* H_i in low-density a-InGaZnO4 (ρ = 5.53 g/cm³), sample #4, 168 atoms: DD-PBE0 + transition-state theory with r2SCAN prefactors (remark: a learned potential made the glass; the activation energy is too high, to judge by measurements; corrected for the glass's own relaxation) Arrhenius Ea of defect diffusivity D, charge +1, 100–400 °C 1.24 eV, log10 of the pre-exponential factor of the diffusion coefficient in cm²/s, q = +1, from 100 to 400 °C -1.9
* the gas-phase silylation ZnCl2 + SiH4 → Zn(SiH3)Cl + HCl: ωB97M-V//ωB97X-D3(BJ) (remark: not checked against measurements) ΔH‡ (298 K, singlet path, vs. separated reactants) 160.3 kJ mol⁻¹
* a-TiO2 with an OH site density of 4.1 sites/nm², reaction O-[C6H11]* + MoCl5 → O-MoCl4* + [C6H11]Cl at a full inhibitor layer of 3-hexyne (bound by hexyne + H* → C6H11*; 2.7 per nm²), A = 1.46 nm² per cell: rev-vdW-DF2//r2SCAN+rVV10 (remark: not checked against measurements; one patch of a glass that a learned potential made) reaction energy to the adsorbed products, relative to the separated reactants -1.26 eV
* single gas-phase pair of neutral N and La atoms, lowest-energy electronic state found: scalar-relativistic r2SCAN highest occupied molecular orbital (HOMO) energy at r = 1.1 Å -2.73 eV, highest occupied molecular orbital (HOMO) energy at r = 1.2 Å -3.10 eV, highest occupied molecular orbital (HOMO) energy at r = 1.3 Å -3.41 eV, highest occupied molecular orbital (HOMO) energy at r = 1.4 Å -3.58 eV, highest occupied molecular orbital (HOMO) energy at r = 1.5 Å -3.63 eV
* Ce:Hf0.5Zr0.5O2 in the antipolar Pbca phase, 18.8 cation% Ce, σ = 0, single SQS configuration, Hf13Zr13Ce6O64: r2SCAN+rVV10 ECN of Ce 6.8, mean bond length at Ce sites 2.272 Å, ECN of Hf 6.8, mean bond length at Hf sites 2.142 Å, ECN of Zr 6.8, mean bond length at Zr sites 2.156 Å
* rearranged configuration of F-bearing a-SiO2 after F-for-O substitution (4.1 O nm⁻², 2 F per O), surface area of 1.45 nm² per cell: HSE06//r2SCAN+rVV10 (remark: a rebuilt layer, which a real surface needn't reach; one patch of a glass that a learned potential made) E_VBM − E_vac for the upper half of the slab -10.31 eV, E_LUMO − E_vac for the upper half of the slab -1.99 eV
* alpha-alumina in R-3c, Rh substituting for Al (RhAl), ground-state configuration in each charge state: DFT-HSE06 (remark: the supercell may bias an open shell's anisotropy; not checked against measurements) (0/-1) charge transition level above the VBM at -1.5% hydrostatic volume change 5.462 eV, (0/-1) charge transition level above the VBM at +1.5% hydrostatic volume change 5.269 eV, defect level E(0/-1) − Ev, (001) biaxial strain of -2% 5.497 eV, defect level E(0/-1) − Ev, (001) biaxial strain of +2% 5.004 eV, CTL (0/-1) from the valence band edge at -1% strain, [100] uniaxial loading, most favourable orientation 5.359 eV, CTL (0/-1) from the valence band edge at +1% strain, [100] uniaxial loading, most favourable orientation 5.273 eV
* H atom transfer from adsorbed CH3CH2CH2C to the Si-terminated Mo3Si(110) surface, leaving CH3CH2CHC*: optB88-vdW//rev-vdW-DF2 (remark: not checked against measurements) reaction energy at infinite separation of the adsorbed species 0.24 eV
* GaAs(110)-supported Ta_3 cluster (bare support), best structure found, including reacted configurations: r2SCAN+rVV10 (remark: may include a change of the surface itself; it reacts with the surface, and a lower structure may well be missing) shortest Ta-Ta distance in the cluster 2.99 Å, distance to the nearest surface As atom 2.50 Å, qB(cluster) 3.72 e, sum of the Hirshfeld spin moments of the cluster atoms 0.7 Bohr magnetons, cluster/support interaction energy with the isolated cluster kept at its adsorbed geometry (positive for attraction) 15.75 eV
* surface reaction H2* + Br* → HBr* + H* on the Si-terminated TaSi2(10-12) surface: rev-vdW-DF2 (remark: not checked against measurements) reaction energy at infinite separation of the adsorbed species 0.90 eV
* hexagonal La2O3 in P-3m1, Ta on La's site: r2SCAN with HSE06 band edges (remark: spin-orbit coupling matters here, and is left out; less sure for a partly filled d or f shell; r2SCAN misplaces the host's 4f levels; the host's gap may be too narrow) transition level ε(0/-2) measured from the VBM 4.61 eV, transition level ε(0/-2) measured down from the CBM 0.68 eV
* the reaction NH3* → NH2* + H* on Ru(0001) precovered with 9.8 CH per nm², 1.02 nm² cell: optB88-vdW//rev-vdW-DF2 (remark: not checked against measurements) reaction energy at infinite separation of the adsorbed species -0.04 eV